First-principles data

compound & symmetry & system & theory & VBM depth below vacuum [eV] \\
\hline
Lu$_2$MgTe$_4$ & P2/m & (001) facet & r²SCAN+rVV10 & 4.43 \\
Ba$_3$SnO$_4$ & Pnma & (210) facet & r²SCAN & 2.31 \\
spinel CdAl2O4 & Fd-3m & (100) surface & r²SCAN & 5.69 \\
wurtzite-stannite Ag$_2$HgSnS$_4$ & - & (010) facet & r²SCAN+rVV10 & 5.63 \\
GeAs$_2$Se$_4$ & R$\bar{3}$m & (0001) facet & r²SCAN+D4 & 5.34 \\
Lu$_2$Sn$_2$O$_7$ & Fd$\bar{3}$m & (110) facet & r²SCAN & 5.30 \\
Sr3Zr2O7 & Cmc21 & (100) surface & r²SCAN & 4.35 \\
wurtzite-stannite Cu2HgGeS4 & Pmn21 & (010) surface & r²SCAN & 5.24 \\